Computed values

* rutile TiO2 [P42/mnm], Tc on Ti's site, charge -1, spin 1, about D2h symmetry, nucleus: Ti with 6 O at 1.86 to 2.05 Å, 2.84 Å from the atom with the most spin, mean of 2 alike: HSE06 (remark: hardly checked against measurements for such a metal; much of the isotropic part may be the PAW potential's error; the orbital term is left out, and may be large) isotropic hyperfine parameter a for ⁴⁷Ti -1.04 MHz